Computed values

Within TASK, a near-interface O vacancy complexed with 2 F atoms at o-HfO2(100)/a-SiO2 (depth into orthorhombic HfO2 from interface 1: 0.7 Å) (remark: one site in one model; includes a wider rearrangement of the stack; the same calculation in HSE06 missed its lab check) is found to have a Fermi energy, from the orthorhombic HfO2 VBM, at which charge states +1 and 0 are equally stable of 1.17 eV and a Fermi energy, from the orthorhombic HfO2 VBM, at which charge states 0 and -2 are equally stable of 5.78 eV.